First-principles data

formula	symmetry	theory	ΔE_mix vs. P4̄3m ZrRuFeSn and P4̄3m ZrOsFeSn [meV atom⁻¹]
Fe4 Os3 Ru1 Sn4 Zr4	P4̄3m	r²SCAN+rVV10	-2.621
Fe4 Os1 Ru3 Sn4 Zr4	P4̄3m	HISS	5.427